DFT results

Calculations on the (001) surface of C54 TiSi2 (space group Fddd) (6.4 Å film) with PET-MAD-S 1.6 (machine-learned potential) yield an E_surf of 2.0 J/m2.